Formula & Symmetry & System & Theory & Remark & ²⁵Mg isotropic hyperfine coupling constant [MHz] & Anisotropic ²⁵Mg hyperfine coupling constant b (A∥ = a + 2b) [MHz] \\
\hline
C & Fd-3m & Mg on C's site next to N on C's site, charge +1, spin 1, about C3v symmetry, nucleus: Mg with 1 N at 1.80 Å and 11 C at 1.87 to 2.55 Å, part of the defect, 1.87 Å from the atom with the most spin & r2SCAN on HSE06 geometries & the isotropic part lacks core polarization & 9.30 & 3.36 \\